ScCoH6 (F-43m) was studied in DFT (PBEsol), where its density equals 3.12 g/cm³.
ScRhBi (P-62c, no. 190) was studied in DFT (r2SCAN), where its density equals 9.78 g/cm³, its energy above competing phases equals 83 meV/atom, its cohesive energy equals 4.63 eV/atom and its states at Fermi level equals 0.63 per eV per atom.
CuZnO2 (P-4m2, no. 115) was studied in DFT (r2SCAN), where its density equals 5.88 g/cm³.
Within r²SCAN+U, Mn2FeO6 (P42/mnm, no. 136) is found to have a density of 5.09 g/cm³.
OsSe2 (Pa-3) was studied in DFT (r2SCAN), where its density equals 10.84 g/cm³, its cohesive energy equals 4.66 eV/atom and its states at Fermi level equals 0.018 per eV per atom. Experimentally, it has a cohesive energy of 4.42 eV per atom (heats of formation).
Within DFT (r2SCAN), RbBrO3 (R3m, no. 160) is found to have a density of 3.94 g/cm³, an energy above competing phases of 134 meV/atom and a cohesive energy of 2.80 eV/atom.
KLuTe2 (R-3m, no. 166) was studied in DFT (PBE), where its density equals 5.56 g/cm³, its energy above competing phases equals -125 meV/atom and its cohesive energy equals 3.80 eV/atom.
Co2Pd2Cu (P41212, no. 92) was studied in DFT (r2SCAN), where its density equals 10.22 g/cm³, its energy above competing phases equals 94 meV/atom, its cohesive energy equals 4.27 eV/atom and its states at Fermi level equals 0.84 per eV per atom.